DFT results

| formula | symmetry | method | result |
|---|---|---|---|
| YbCo2Si2 | I4/mmm | r2SCAN meta-GGA | modulus of the Yb atomic spin moment with SO coupling 0.23 μ_B; net spin magnetic moment including spin–orbit interaction 0.26 μB per formula unit |
| monoclinic RePO5 | No. 15 | r2SCAN meta-GGA | modulus of the Re atomic spin moment with SO coupling 0.19 μ_B |
| trigonal Ba3PuTi2O9 | No. 164 | r2SCAN meta-GGA | modulus of the Pu atomic spin moment with SO coupling 3.31 μ_B |
| orthorhombic Ce2PaS6 | No. 71 | r2SCAN meta-GGA | modulus of the Ce atomic spin moment with SO coupling 0.58 μ_B |
| CoSn | P63/mmc | r2SCAN meta-GGA | modulus of the Co atomic spin moment with SO coupling 1.35 μ_B |
| monoclinic Na2UNpO6 | No. 14 | r2SCAN+U | modulus of the U atomic spin moment with SO coupling 0.83 μ_B; modulus of the Np atomic spin moment with SO coupling 1.67 μ_B |
| monoclinic Cu2MnSnSeS3 | No. 8 | r2SCAN meta-GGA | modulus of the Mn atomic spin moment with SO coupling 4.16 μ_B |
| cubic CrIrBe4 | No. 216 | r2SCAN meta-GGA | modulus of the Cr atomic spin moment with SO coupling 2.75 μ_B; modulus of the Ir atomic spin moment with SO coupling 0.18 μ_B; net spin magnetic moment including spin–orbit interaction 3.00 μB per formula unit |
| FeAuCl5 | P-1 | r2SCAN+U+rVV10 | modulus of the Fe atomic spin moment with SO coupling 3.83 μ_B |
| triclinic Rb2AuBr2Cl2 | No. 2 | r2SCAN+rVV10 | modulus of the Au atomic spin moment with SO coupling 0.38 μ_B |
| Ti2PdPtGa2 | P-6m2 | r2SCAN meta-GGA | modulus of the Ti atomic spin moment with SO coupling 0.47 μ_B |
| monoclinic Sc2HI3 | No. 12 | r2SCAN+rVV10 | modulus of the Sc atomic spin moment with SO coupling 0.23 μ_B |
| Sr2AmOsO6 | P21/c | r2SCAN meta-GGA | modulus of the Am atomic spin moment with SO coupling 4.86 μ_B; modulus of the Os atomic spin moment with SO coupling 1.19 μ_B; net spin magnetic moment including spin–orbit interaction 2.94 μB per formula unit |
| MoAuAl2 | P4/mmm | r2SCAN meta-GGA | modulus of the Mo atomic spin moment with SO coupling 0.63 μ_B |
| orthorhombic AcMoO3 | No. 74 | r2SCAN+U | modulus of the Mo atomic spin moment with SO coupling 1.66 μ_B |
| monoclinic Gd8Sn3O8 | No. 12 | r2SCAN meta-GGA | modulus of the Gd atomic spin moment with SO coupling 6.80 μ_B |